DFT results

When wurtzite AlN with Mg on 16.7% of the cation sites and Zr on 16.7% of the cation sites ((0001) film at -3% biaxial strain, one quasi-random Al32Mg8Zr8N48 cell, single domain) is calculated with r²SCAN+rVV10 (remark: not checked against measurements), the elastic constant C11 is 332 GPa, the elastic constant C12 is 162 GPa, the elastic constant C13 is 124 GPa, the elastic constant C33 is 310 GPa and the elastic constant C44 is 77 GPa. We ran r2SCAN on wurtzite GaN with Sc on 8.33% of the cation sites ((0001) film at 0% biaxial strain, one quasi-random Ga44Sc4N48 cell, single domain) (remark: not checked against measurements) and found that its elastic constant C11 is 336 GPa, its elastic constant C12 is 134 GPa, its elastic constant C13 is 105 GPa, its elastic constant C33 is 350 GPa and its elastic constant C44 is 91 GPa. We ran r²SCAN+rVV10 on GaN (wurtzite), Lu content 33.3% of cation sites (single-domain (0001) epitaxial film, +3% biaxial strain, alloy modeled by one Ga32Lu16N48 SQS) (remark: not checked against measurements) and found that its elastic constant C11 is 235 GPa, its elastic constant C12 is 113 GPa, its elastic constant C13 is 109 GPa, its elastic constant C33 is 190 GPa and its elastic constant C44 is 85 GPa. When Ca/Ti co-substituted wurtzite Al0.67Sc0.33N with cation-site fractions of 4.17% Ca and 4.17% Ti (zero external stress, random alloy modelled by one Al28Sc16Ti2Ca2N48 SQS, no domain walls) is calculated with LDA (remark: not checked against measurements), the elastic constant C11 is 288 GPa, the elastic constant C12 is 158 GPa, the elastic constant C13 is 141 GPa, the elastic constant C33 is 167 GPa and the elastic constant C44 is 98 GPa. We ran LDA on ZnO (wurtzite), Be content 25% of cation sites (single-domain (0001) epitaxial film, +1% biaxial strain, alloy modeled by one Zn36Be12O48 SQS) (remark: not checked against measurements) and found that its elastic constant C11 is 247 GPa, its elastic constant C12 is 131 GPa, its elastic constant C13 is 118 GPa, its elastic constant C33 is 251 GPa and its elastic constant C44 is 54 GPa. When the polar Pca2₁ phase of Hf0.5Zr0.5O2 with 3.12 cat.% Ca and compensating vacancies on 1.56% of O sites ((001) film, +2% biaxial strain, Zr16Hf15CaO63 SQS cell, single domain, axis 1 = long axis, axis 3 ∥ P (fluorite reference)) is calculated with r2SCAN (remark: not checked against measurements), the elastic constant C11 is 213 GPa, the elastic constant C22 is 354 GPa, the elastic constant C33 is 350 GPa, the elastic constant C23 is 106 GPa, the elastic constant C13 is 60 GPa and the elastic constant C12 is 61 GPa. We ran LDA on polar orthorhombic (Pca21) HfO2 with Ba on 3.12% of the cation sites and compensating vacancies on 1.56% of the O sites ((111) film at +1% biaxial strain, one quasi-random Hf31BaO63 cell, single domain, axis 1 the long one and 3 along the polarization as counted from fluorite) (remark: not checked against measurements) and found that its elastic constant C11 is 381 GPa, its elastic constant C22 is 374 GPa, its elastic constant C33 is 374 GPa, its elastic constant C23 is 123 GPa, its elastic constant C13 is 116 GPa and its elastic constant C12 is 144 GPa. We ran HSE06 on cation-deficient wurtzite AlN with 4.17% of cation sites vacant to compensate Si on 12.5% of cation sites (zero external stress, random alloy modelled by one Al40Si6N48 SQS, no domain walls) (remark: not checked against measurements) and found that its elastic constant C11 is 388 GPa, its elastic constant C12 is 132 GPa, its elastic constant C13 is 102 GPa, its elastic constant C33 is 359 GPa and its elastic constant C44 is 117 GPa. When the polar Pca2₁ phase of Hf0.5Zr0.5O2 with 18.8 cat.% Er and compensating vacancies on 4.69% of O sites (σ = 0, Hf13Zr13Er6O61 SQS (one configuration), monodomain, direction 1 = longest axis, direction 3 = +P defined from the fluorite structure) is calculated with HSE06 (remark: not checked against measurements; the polar phase is strongly distorted; a more distorted form of the stress-free polar phase is lower), the elastic constant C11 is 332 GPa, the elastic constant C22 is 385 GPa, the elastic constant C33 is 374 GPa, the elastic constant C23 is 124 GPa, the elastic constant C13 is 96 GPa and the elastic constant C12 is 127 GPa. When Be/Si co-substituted wurtzite AlN with cation-site fractions of 12.5% Be and 12.5% Si (zero external stress, random alloy modelled by one Al36Be6Si6N48 SQS, no domain walls) is calculated with HSE06 (remark: not checked against measurements), the elastic constant C11 is 410 GPa, the elastic constant C12 is 136 GPa, the elastic constant C13 is 108 GPa, the elastic constant C33 is 374 GPa and the elastic constant C44 is 125 GPa. When AlN (wurtzite), In content 8.33% of cation sites (single-domain (0001) epitaxial film, -3% biaxial strain, alloy modeled by one Al44In4N48 SQS) is calculated with r2SCAN (remark: not checked against measurements), the elastic constant C11 is 439 GPa, the elastic constant C12 is 180 GPa, the elastic constant C13 is 112 GPa, the elastic constant C33 is 453 GPa and the elastic constant C44 is 102 GPa. We ran r²SCAN+rVV10 on wurtzite AlN with Mg on 16.7% of the cation sites and Ge on 16.7% of the cation sites (stress-free, one quasi-random Al32Mg8Ge8N48 cell, single domain) (remark: not checked against measurements) and found that its elastic constant C11 is 360 GPa, its elastic constant C12 is 129 GPa, its elastic constant C13 is 100 GPa, its elastic constant C33 is 344 GPa and its elastic constant C44 is 106 GPa. We ran PBEsol on the polar Pca2₁ phase of HfO2 with 3.12 cat.% Ca and compensating vacancies on 1.56% of O sites ((001) film, -2% biaxial strain, Hf31CaO63 SQS cell, single domain, axis 1 = long axis, axis 3 ∥ P (fluorite reference)) (remark: not checked against measurements) and found that its elastic constant C11 is 437 GPa, its elastic constant C22 is 389 GPa, its elastic constant C33 is 412 GPa, its elastic constant C23 is 148 GPa, its elastic constant C13 is 144 GPa and its elastic constant C12 is 195 GPa. We ran PBEsol on wurtzite GaN with B on 8.33% of the cation sites ((0001) film at 0% biaxial strain, one quasi-random Ga44B4N48 cell, single domain) (remark: not checked against measurements) and found that its elastic constant C11 is 364 GPa, its elastic constant C12 is 132 GPa, its elastic constant C13 is 97 GPa, its elastic constant C33 is 397 GPa and its elastic constant C44 is 98 GPa. When Pca2₁ ZrO2 with 12.5% Ce on the cation sites ((001) film, 0% biaxial strain, Zr28Ce4O64 SQS cell, single domain, axis 1 = long axis, axis 3 ∥ P (fluorite reference)) is calculated with PBEsol (remark: not checked against measurements), the elastic constant C11 is 339 GPa, the elastic constant C22 is 366 GPa, the elastic constant C33 is 361 GPa, the elastic constant C23 is 133 GPa, the elastic constant C13 is 118 GPa and the elastic constant C12 is 142 GPa. We ran LDA on Al0.75Sc0.25N (wurtzite), B content 8.33% of cation sites (single-domain (0001) epitaxial film, +1% biaxial strain, alloy modeled by one Al32Sc12B4N48 SQS) (remark: not checked against measurements) and found that its elastic constant C11 is 289 GPa, its elastic constant C12 is 137 GPa, its elastic constant C13 is 124 GPa, its elastic constant C33 is 198 GPa and its elastic constant C44 is 104 GPa. We ran PBEsol on polar orthorhombic (Pca21) Hf0.5Zr0.5O2 with Y on 12.5% of the cation sites and compensating vacancies on 3.12% of the O sites ((111) film at 0% biaxial strain, one quasi-random Hf14Zr14Y4O62 cell, single domain, axis 1 the long one and 3 along the polarization as counted from fluorite) (remark: not checked against measurements) and found that its elastic constant C11 is 320 GPa, its elastic constant C22 is 369 GPa, its elastic constant C33 is 372 GPa, its elastic constant C23 is 129 GPa, its elastic constant C13 is 112 GPa and its elastic constant C12 is 138 GPa. When Zn/Ge co-substituted wurtzite AlN with cation-site fractions of 12.5% Zn and 12.5% Ge (zero external stress, random alloy modelled by one Al36Zn6Ge6N48 SQS, no domain walls) is calculated with PBEsol (remark: not checked against measurements), the elastic constant C11 is 352 GPa, the elastic constant C12 is 131 GPa, the elastic constant C13 is 102 GPa, the elastic constant C33 is 351 GPa and the elastic constant C44 is 98 GPa. When the polar Pca2₁ phase of Hf0.5Zr0.5O2 with 12.5 cat.% Sc and compensating vacancies on 3.12% of O sites ((001) film, 0% biaxial strain, Hf14Zr14Sc4O62 SQS cell, single domain, axis 1 = long axis, axis 3 ∥ P (fluorite reference)) is calculated with r²SCAN+rVV10 (remark: not checked against measurements), the elastic constant C11 is 332 GPa, the elastic constant C22 is 397 GPa, the elastic constant C33 is 408 GPa, the elastic constant C23 is 135 GPa, the elastic constant C13 is 109 GPa and the elastic constant C12 is 145 GPa. We ran HSE06 on polar orthorhombic (Pca21) ZrO2 with N on 3.12% of the anion sites and F on 3.12% of the anion sites (mechanically free, Zr32O60N2F2 cell, monodomain, long axis as 1, polarization as 3, sign of P taken from the fluorite reference) (remark: not checked against measurements) and found that its elastic constant C11 is 356 GPa, its elastic constant C22 is 401 GPa, its elastic constant C33 is 402 GPa, its elastic constant C23 is 133 GPa, its elastic constant C13 is 102 GPa and its elastic constant C12 is 136 GPa. When polar orthorhombic (Pca21) Hf0.5Zr0.5O2 with La on 3.12% of the cation sites and Ta on 3.12% of the cation sites (σ = 0, Hf15Zr15LaTaO64 SQS (one configuration), monodomain, direction 1 = longest axis, direction 3 = +P defined from the fluorite structure) is calculated with PBEsol (remark: not checked against measurements), the elastic constant C11 is 357 GPa, the elastic constant C22 is 380 GPa, the elastic constant C33 is 363 GPa, the elastic constant C23 is 129 GPa, the elastic constant C13 is 111 GPa and the elastic constant C12 is 144 GPa. When the polar Pca2₁ phase of Hf0.5Zr0.5O2 with 6.25 cat.% Mn and compensating vacancies on 3.12% of O sites (σ = 0, Hf15Zr15Mn2O62 SQS (one configuration), monodomain, direction 1 = longest axis, direction 3 = +P defined from the fluorite structure) is calculated with r²SCAN+rVV10 (remark: not checked against measurements), the elastic constant C11 is 358 GPa, the elastic constant C22 is 370 GPa, the elastic constant C33 is 378 GPa, the elastic constant C23 is 127 GPa, the elastic constant C13 is 114 GPa and the elastic constant C12 is 142 GPa. When the polar Pca2₁ phase of ZrO2 with 3.12 cat.% Mg and compensating vacancies on 1.56% of O sites ((001) film, +1% biaxial strain, Zr31MgO63 SQS cell, single domain, axis 1 = long axis, axis 3 ∥ P (fluorite reference)) is calculated with PBEsol (remark: not checked against measurements), the elastic constant C11 is 301 GPa, the elastic constant C22 is 352 GPa, the elastic constant C33 is 346 GPa, the elastic constant C23 is 113 GPa, the elastic constant C13 is 92 GPa and the elastic constant C12 is 108 GPa. When Ca/Si co-substituted wurtzite AlN with cation-site fractions of 16.7% Ca and 16.7% Si (single-domain (0001) epitaxial film, -2% biaxial strain, alloy modeled by one Al32Ca8Si8N48 SQS) is calculated with r²SCAN+rVV10 (remark: not checked against measurements), the elastic constant C11 is 338 GPa, the elastic constant C12 is 150 GPa, the elastic constant C13 is 105 GPa, the elastic constant C33 is 329 GPa and the elastic constant C44 is 84 GPa. We ran r²SCAN+rVV10 on Mg/Ti co-substituted wurtzite GaN with cation-site fractions of 25% Mg and 25% Ti (zero external stress, random alloy modelled by one Ga24Mg12Ti12N48 SQS, no domain walls) (remark: not checked against measurements) and found that its elastic constant C11 is 282 GPa, its elastic constant C12 is 131 GPa, its elastic constant C13 is 115 GPa, its elastic constant C33 is 247 GPa and its elastic constant C44 is 78 GPa. We ran HSE06 on the polar Pca2₁ phase of Hf0.5Zr0.5O2 with 9.38 cat.% Mn and compensating vacancies on 4.69% of O sites (σ = 0, Zr15Hf14Mn3O61 SQS (one configuration), monodomain, direction 1 = longest axis, direction 3 = +P defined from the fluorite structure) (remark: not checked against measurements) and found that its elastic constant C11 is 311 GPa, its elastic constant C22 is 367 GPa, its elastic constant C33 is 368 GPa, its elastic constant C23 is 122 GPa, its elastic constant C13 is 100 GPa and its elastic constant C12 is 128 GPa. When GaN (wurtzite), Gd content 8.33% of cation sites (single-domain (0001) epitaxial film, 0% biaxial strain, alloy modeled by one Ga44Gd4N48 SQS) is calculated with r²SCAN+rVV10 (remark: not checked against measurements), the elastic constant C11 is 319 GPa, the elastic constant C12 is 135 GPa, the elastic constant C13 is 109 GPa, the elastic constant C33 is 336 GPa and the elastic constant C44 is 85 GPa. We ran r²SCAN+rVV10 on polar orthorhombic (Pca21) ZrO2 with Mg on 6.25% of the cation sites and compensating vacancies on 3.12% of the O sites (stress-free, one quasi-random Zr30Mg2O62 cell, single domain, axis 1 the long one and 3 along the polarization as counted from fluorite) (remark: not checked against measurements) and found that its elastic constant C11 is 317 GPa, its elastic constant C22 is 377 GPa, its elastic constant C33 is 379 GPa, its elastic constant C23 is 129 GPa, its elastic constant C13 is 96 GPa and its elastic constant C12 is 135 GPa. When the polar Pca2₁ phase of HfO2 with 6.25 cat.% Nd and compensating vacancies on 1.56% of O sites ((111) film, -2% biaxial strain, Hf30Nd2O63 SQS cell, single domain, axis 1 = long axis, axis 3 ∥ P (fluorite reference)) is calculated with r²SCAN+rVV10 (remark: not checked against measurements), the elastic constant C11 is 415 GPa, the elastic constant C22 is 403 GPa, the elastic constant C33 is 399 GPa, the elastic constant C23 is 139 GPa, the elastic constant C13 is 138 GPa and the elastic constant C12 is 172 GPa. When Mg/Ti co-substituted wurtzite AlN with cation-site fractions of 16.7% Mg and 16.7% Ti (single-domain (0001) epitaxial film, -1% biaxial strain, alloy modeled by one Al32Mg8Ti8N48 SQS) is calculated with PBEsol (remark: not checked against measurements), the elastic constant C11 is 321 GPa, the elastic constant C12 is 145 GPa, the elastic constant C13 is 120 GPa, the elastic constant C33 is 265 GPa and the elastic constant C44 is 88 GPa. We ran LDA on wurtzite GaN with Mg on 6.25% of the cation sites and W on 2.08% of the cation sites (stress-free, one quasi-random Ga44Mg3WN48 cell, single domain) (remark: not checked against measurements) and found that its elastic constant C11 is 343 GPa, its elastic constant C12 is 135 GPa, its elastic constant C13 is 100 GPa, its elastic constant C33 is 367 GPa and its elastic constant C44 is 90 GPa. We ran PBEsol on wurtzite GaN with Zn on 8.33% of the cation sites and Ta on 4.17% of the cation sites (stress-free, one quasi-random Ga42Zn4Ta2N48 cell, single domain) (remark: not checked against measurements) and found that its elastic constant C11 is 322 GPa, its elastic constant C12 is 127 GPa, its elastic constant C13 is 98 GPa, its elastic constant C33 is 350 GPa and its elastic constant C44 is 84 GPa.